With TASK, we obtain for HgZn5Se6 (P3m1) a harmonic average of the effective mass of holes over crystal directions of 0.475 mₑ.
Calculations on ZrSn2GeO8 (I-4) with SG4 yield a harmonic average of the effective mass of holes over crystal directions of 2.812 mₑ.
Calculations on YSc4InN6 (Pm) with r2SCAN yield a harmonic average of the effective mass of holes over crystal directions of 0.489 mₑ, a highest Γ-point phonon frequency of the simulation cell of 648.7 cm-1 and an enthalpy of mixing ΔH_mix from the P2/m end members Sc5InN6 and Y5InN6 of 27.09 meV atom⁻¹.
Calculations on ordered Al0.5Ga0.5P0.5As0.25Sb0.25 (Pmm2) with LDA (remark: doubtful) yield a harmonic average of the effective mass of holes over crystal directions of 0.331 mₑ.